Calculated properties

## ScZrBi [I4/mmm], niobium-on-zirconium substitution, sublattice concentration 1/10
DFT (r2SCAN) results
lattice parameter along the a axis: 4.228 Å
c: 16.15 Å
average distance from the dopant site to its 12 nearest neighbors: 3.156 Å
volumetric strain based on volume per atom: -0.742 %